Simulation summary

With r2SCAN, we obtain for spinel Cr₂MnS₄ (Fd-3m, no. 227) a Bader volume averaged over Mn sites of 14.0 Å^3, a Bader volume averaged over Cr sites of 9.7 Å^3 and a Bader volume averaged over S sites of 23.9 Å^3. With r2SCAN+rVV10, we obtain for C₁₅H₁₀O₂ (P-1, no. 2) a NN C–H separation of 1.08 angstrom, a NN C–O separation of 1.23 angstrom and a minimum C–C interatomic distance of 1.37 angstrom. Calculations on Mg30MnAlO32 (P4/mmm) with HSE06 yield a size of the largest magnetic moment inside any manganese atomic sphere of 3.39 μ_B. With r2SCAN, we obtain for NbSnScO₆ (P4₂nm, no. 102) a Nb 4d electron count per atom (filled states) of 2.4, a band center ε_4d − E_VBM of occupied Nb states of -3.89 eV, an O 2p electron count per atom (filled states) of 5.0 and a band center ε_2p − E_VBM of occupied O states of -2.45 eV. With r2SCAN shifted to the HSE06 gap, we obtain for Na₃ThP₃O₁₁ (P-1, no. 2) a n∞ of 1.63, a high-frequency dielectric constant of 2.66, an index of refraction at 589 nm of 1.64, a long-wavelength Δn of 0.014, an optical anisotropy Δn (589 nm) of 0.014 and an Abbe number of 70. Calculations on GaZn₂Cr (P4/mmm, no. 123) with r2SCAN yield a bare intraband plasma frequency ħω_p of 4.23 eV, a lowest plasmon energy ħω_pl of 14.61 eV, a solar absorptance αs (opaque) of 43 %, a daylight transmission at 10 nm thickness of 14 % and an interband ε2 averaged over 800–2500 nm of 27. With r2SCAN+rVV10, we obtain for VGaSe₃ (P2₁/m, no. 11) an electric field gradient (EFG) Vzz at gallium nuclei of 12.2 ×10²¹ V/m², an asymmetry parameter of the electric field gradient at Ga of 0.35, a magnitude of e²qQ/h at the Ga site of 50.3 MHz, a highest NQR transition frequency for Ga of 25.6 MHz, an electric field gradient (EFG) Vzz at vanadium nuclei of 3.92 ×10²¹ V/m² and an asymmetry parameter of the electric field gradient at V of 0.10. With r2SCAN, we obtain for Sn₂In (C2/m, no. 12) a Bader volume averaged over In sites of 25.8 Å^3 and a Bader volume averaged over Sn sites of 27.5 Å^3. With r2SCAN, we obtain for In₅Hf₂ (P4/mbm, no. 127) a Fermi-level density of states of 0.46 per eV per atom. With r2SCAN+rVV10, we obtain for HgMgRb₂I₆ (P1, no. 1) a calculated minimum direct energy gap of 1.73 eV and a calculated band gap with SOC of 1.56 eV. Calculations on AlScF₆ (R-3, no. 148) with r2SCAN yield a formation energy from the elements of -4.07 eV/atom. With r2SCAN, we obtain for Rh₂Hf₂Y (I4/mmm, no. 139) an imaginary part of the interband dielectric function at 0.5 eV of 58, an imaginary part of the interband dielectric function at 0.75 eV of 33, an imaginary part of the interband dielectric function at 1 eV of 22, an imaginary part of the interband dielectric function at 1.25 eV of 23, an imaginary part of the interband dielectric function at 1.5 eV of 23 and an imaginary part of the interband dielectric function at 2 eV of 19. Calculations on RaB₂C₂ (I4/mcm, no. 140) with r2SCAN yield an electric field gradient (EFG) Vzz at radium nuclei of -55.5 ×10²¹ V/m², an asymmetry parameter of the electric field gradient at Ra of 0.00, an electric field gradient (EFG) Vzz at boron nuclei of 2.71 ×10²¹ V/m², an asymmetry parameter of the electric field gradient at B of 0.12, a magnitude of e²qQ/h at the B site of 2.66 MHz and a highest NQR transition frequency for B of 1.33 MHz. Calculations on AlCoFe₂ (P4mm, no. 99) with r2SCAN yield a formation energy from the elements of -0.21 eV/atom. With r2SCAN, we obtain for AuCuTi₂ (Pmma, no. 51) a net spin moment of 0.00 μB/atom. With r2SCAN, we obtain for La2Mg4PdCu (Amm2) (remark: metallic, and in good metals electrons carry most of the heat) a bulk/shear modulus ratio of 1.97, a longitudinal speed of sound of 4.29 km/s, a transverse acoustic velocity of 2.36 km/s, a vm of 2.63 km/s, a characteristic Debye temperature Θ of 273 K and a lower limit of lattice thermal conductivity of 0.61 W/mK. Calculations on MgCa₂BaSi₂O₈ (P-3, no. 147) with r2SCAN yield a G-modulus of 66.0 GPa, a Young's modulus E of 166 GPa, a ν of 0.26, a density of 4.08 g/cm³, a bulk modulus of 114 GPa and a universal elastic anisotropy (AU) of 0.30. Calculations on CaNpVO6 (P21/c) with r2SCAN+U yield a Bader volume averaged over Ca sites of 12.9 Å^3, a Bader volume averaged over Np sites of 15.2 Å^3, a Bader volume averaged over V sites of 7.0 Å^3 and a Bader volume averaged over O sites of 14.8 Å^3. With r2SCAN, we obtain for AuGa (Cmcm) an ε1 at 633 nm of -5.9 and an imaginary relative permittivity (2nk) at 633 nm of 23. With r2SCAN, we obtain for Y12Mn5C15 (P-62m) an intraband plasma frequency of 1.47 eV, a √⟨v_F²⟩ of 1.94 ×10⁵ m/s, an electrical resistivity times electron MFP of 48.4 ×10⁻¹⁶ Ω m², a plasma frequency along the direction where it is lowest of 1.22 eV, a maximum plasma energy ħω_p of 1.86 eV and an electrical resistivity times electron mean free path (ρ·λ) for transport along the best axis of 28.7 ×10⁻¹⁶ Ω m². Calculations on PdNiTe₂ (Immm, no. 71) with HSE06 yield a calculated electronic band gap of 0.00 eV. Calculations on Al₃Pt₄TiY₂ (P-4m2, no. 115) with r2SCAN yield a formation energy from the elements of -1.15 eV/atom. Calculations on EuCeP₂ (R-3m, no. 166) with r2SCAN+rVV10 yield a NN Ce–P separation of 2.87 angstrom and a NN Eu–P separation of 2.98 angstrom. With r2SCAN+rVV10, we obtain for PuPb₂NaBr₈ (P-1, no. 2) a Pu magnetic moment of 4.81 μ_B. Calculations on OsCl₄ (Cmmm, no. 65) with r2SCAN+rVV10 yield a spacing between the uppermost valence band and the next one of like spin of 0.05 eV. Calculations on Cs2KTbCl6 (Fm-3m) with r2SCAN+rVV10 shifted to the HSE06 gap yield a direct absorption edge (α = 10 μm⁻¹) of 6.91 eV, a direct-transition absorption coefficient α(589 nm) of 0.00 per μm and a theoretical maximum power conversion efficiency of a 0.5 μm thick solar cell from direct absorption of 0.0 %. Calculations on Cu₄RhZr (F-43m, no. 216) with r2SCAN yield a σ_abs/V for a small spherical nanoparticle in water at λ = 400–700 nm of 12 μm²/μm³ and a σ_abs/V for a small spherical nanoparticle in water at λ = 700–1350 nm of 5.3 μm²/μm³. Calculations on RhMn₂Sc₃Si₃ (Amm2, no. 38) with r2SCAN yield a Sc 3d partial density of states at the Fermi level per eV per Sc atom of 0.53, a Mn 3d partial density of states at the Fermi level per eV per Mn atom of 0.61, a Rh 4d partial density of states at the Fermi level per eV per Rh atom of 0.38 and a Si 3p partial density of states at the Fermi level per eV per Si atom of 0.16. Calculations on PaLa₃Rb₃S₈ (R-3m, no. 166) with HSE06 yield a calculated minimum direct energy gap of 1.83 eV. Calculations on K₂Ni(SeO₄)₂·6H₂O (P2₁/c, no. 14) with r2SCAN+U yield a formation energy from the elements of -1.22 eV/atom. Calculations on C₁₃H₁₈N₂O₇ (P1, no. 1) with r2SCAN+rVV10 yield an average Bader charge of C of 0.67 e, an average Bader charge of H of 0.12 e, an average Bader charge of O of -1.18 e and an average Bader charge of N of -1.32 e. Calculations on Ga₂IrSr₈ (C2/m, no. 12) with r2SCAN yield an intraband plasma frequency of 1.68 eV, a √⟨v_F²⟩ of 2.18 ×10⁵ m/s, an electrical resistivity times electron MFP of 41.8 ×10⁻¹⁶ Ω m², a plasma frequency along the direction where it is lowest of 1.34 eV, a maximum plasma energy ħω_p of 2.11 eV and an electrical resistivity times electron mean free path (ρ·λ) for transport along the best axis of 27.5 ×10⁻¹⁶ Ω m².